First-principles data

RuAl(110) on NbC(110) (rock salt structure)
functional: r2SCAN+rVV10
work of separation: 4.14 J/m2
work of adhesion (capped at twice the metal surface energy): 4.14 J/m2
Young–Dupré contact angle: 58 degrees
vertical distance across the interface: 1.82 Å

Cu<sub>2</sub>SnS<sub>3</sub>(010) grown on Sb<sub>2</sub>S<sub>3</sub>(100)
functional: r2SCAN+rVV10
work of separation: 0.40 J/m2
shortest nearest-neighbour distance across the interface: 2.29 Å
interface dipole potential: 0.30 eV

Cmcm Zr3AlN(001) on Pm-3m BaZrO3(110)
functional: r2SCAN+rVV10
remark: this method failed a lab check: work of separation
work of separation: 2.09 J/m2

F-43m ZnTe(110) on Pnma LaYO3(001)
functional: r2SCAN+rVV10
work of separation: 1.24 J/m2
shortest nearest-neighbour distance across the interface: 1.94 Å

HgCdTe<sub>2</sub>(100) [zincblende (110)] grown on MgAl<sub>2</sub>O<sub>4</sub>(110)
functional: r2SCAN+rVV10
work of separation: 0.50 J/m2
shortest nearest-neighbour distance across the interface: 2.20 Å
interface dipole potential: 0.14 eV

Ta(110) on W-ended WC(0001) (tungsten carbide structure)
functional: r2SCAN+rVV10
remark: this method failed its lab check
work of separation: 5.44 J/m2
work of adhesion (capped at twice the metal surface energy): 5.44 J/m2
Young–Dupré contact angle: 25 degrees

Mg(0001) on TiC(001) (rock salt structure)
functional: r2SCAN+rVV10
work of separation: 1.72 J/m2
work of adhesion (capped at twice the metal surface energy): 1.33 J/m2
Young–Dupré contact angle: 0 degrees
vertical distance across the interface: 2.02 Å
experimental value: Mg on TiC: work of adhesion = 0.904 J/m² (ceramic, 1173 K, liquid metal, from contact angle and surface tension, sessile drop)

CuAu(101)/rock salt-structured ScN(001)
functional: r2SCAN+rVV10
remark: this method failed its lab check
work of separation: 1.56 J/m2
work of adhesion (capped at twice the metal surface energy): 1.56 J/m2
Young–Dupré contact angle: 84 degrees

K<sub>3</sub>AuO(110) grown on Ba<sub>3</sub>W<sub>2</sub>O<sub>9</sub>(01-12)
functional: r2SCAN+rVV10
work of separation: 0.65 J/m2
shortest nearest-neighbour distance across the interface: 2.34 Å
interface dipole potential: -1.63 eV

AlInP<sub>2</sub>(100) [zincblende (110)] grown on SiC<sub>2</sub>N<sub>4</sub>(110)
functional: r2SCAN+rVV10
work of separation: 0.76 J/m2
shortest nearest-neighbour distance across the interface: 1.93 Å
interface dipole potential: 0.71 eV

Rh(001)/rock salt-structured LiF(110)
functional: r2SCAN+rVV10
remark: this method failed a lab check: a work of adhesion's change between two substrates
work of separation: 0.72 J/m2
work of adhesion (capped at twice the metal surface energy): 0.72 J/m2
Young–Dupré contact angle: 140 degrees

Ca(111) on ScB2(10−11) (aluminium diboride structure)
functional: r2SCAN+rVV10
work of separation: 1.79 J/m2
work of adhesion (capped at twice the metal surface energy): 1.12 J/m2
Young–Dupré contact angle: 0 degrees
vertical distance across the interface: 2.29 Å